DFT results

Task: estimate the r2SCAN+rVV10 result for the reaction Zr(NMe2)4 → C8H23N4Zr* + H* (by C-H scission; Zr(NMe2)4 = tetrakis(dimethylamido)zirconium) at a full inhibitor layer of bis(dimethylamino)dimethylsilane (bound by SiMe2(NMe2)2 → SiC4H12N* + C2H6N*; 1.3 per nm²), less one molecule per cell, on bare W(110) (1.48 nm² cell).
Answer: reacting C-H distance at the transition state 1.48 Å, reacting H-W distance at the transition state 1.82 Å and reacting C-W distance at the transition state 2.39 Å

Task: estimate the r2SCAN+rVV10 result for the reaction Hf(MeCp)2Me(OMe) → C14H19HfO* + H* (by C-H scission; Hf(MeCp)2Me(OMe) = methoxo(methyl)bis(methylcyclopentadienyl)hafnium) at a full inhibitor layer of aniline (bound by aniline → C6H6N* + ½ H2; 1.9 per nm²) on bare Ru(0001) (1.57 nm² cell).
Answer: reacting C-H distance at the transition state 1.49 Å, reacting H-Ru distance at the transition state 1.64 Å and reacting C-Ru distance at the transition state 2.11 Å